{"formula": "Co4NbTi", "sg": "F-43m", "case": "neutral Nb antisite on the Co site (Nb(Co)), 24-atom cell, from the pure elements", "xc": "PET-OMat-S (machine-learned potential)", "energy of formation [eV]": 1.02}
{"formula": "ordered Sc0.75Al0.25N", "sg": "Pmmm", "case": "neutral missing N atom (V(N)) (site 3 of 3), under +0.75% of biaxial strain in the (100) plane ({110} on the underlying cubic axes), 32-atom cell, from the pure elements", "xc": "LDA", "remark": "doubtful: it includes the strain energy of another functional's geometry", "energy of formation [eV]": 4.37}
{"formula": "NbTi3Si3Ge", "sg": "Pm", "case": "neutral H interstitial, 32-atom cell, from the pure elements", "xc": "r2SCAN", "remark": "doubtful: it includes the strain energy of another functional's geometry", "energy of formation [eV]": 0.18}
{"formula": "Al2AsGa3P4", "sg": "Cm", "case": "neutral interstitial H atom (H(i)), 30-atom cell, from the pure elements", "xc": "PBE", "remark": "doubtful: it includes the strain energy of another functional's geometry", "energy of formation [eV]": 2.03}